r²SCAN gives Bi₂FeAlO₆ (Amm2) (remark: not the ground state) a net magnetic moment μ of 0.47 μB/atom.

PBE+U predicts that Gd2VB2 (Pnma) has a net magnetic moment μ of 2.69 μB/atom.